DFT results

According to r2SCAN, hexagonal B4NbV [P6/mmm] has a magnetization M of 0.00 Bohr magnetons per atom.
According to r2SCAN, tetragonal AsCuGa2Se2 [I-4m2] has a compression modulus of 70 GPa.
At the r2SCAN level, cubic AlSnV6 [Pm-3] shows an average volume per atom of 15.1 Å³/atom.
At the r²SCAN+rVV10 level, orthorhombic CeS7Sr3 [Imm2] shows a calculated density of 3.79 g/cm3, an energy above the convex hull of competing phases of 3 meV atom⁻¹ and a cohesive energy per atom of 4.81 eV/atom.